Computed values

crystal, space group, method, remark, ΔE_mix vs. P4/nmm ZnInAl and P4/nmm ZnHgAl [meV per atom]
Zn2InHgAl2, P4mm, rev-vdW-DF2, doubtful: it includes the strain energy of another functional's geometry, -3.999